Calculated properties

Compound, Functional, Remark, Hole mass (harmonic mean over directions) [m_e]
PbCl2-type barium iodide, PBEsol, doubtful, 0.856